DFT results

zinc-blende GaAs [F-43m, #216], complex of a gallium-on-arsenic antisite defect and sulfur substituting for arsenic, charge -1, atom: As with 4 Ga at 2.43 to 2.48 Å, 4.0 Å from the defect
functional: r2SCAN ΔSCF
remark: such values missed their lab check; one k-point can split like atoms by about 0.3 eV
core-level As 3d binding-energy shift (relative to the perfect crystal): -0.39 eV
initial-state part of the As 3d shift (relative to the perfect crystal): -0.37 eV
final-state (screening) part of the As 3d shift (relative to the perfect crystal): -0.02 eV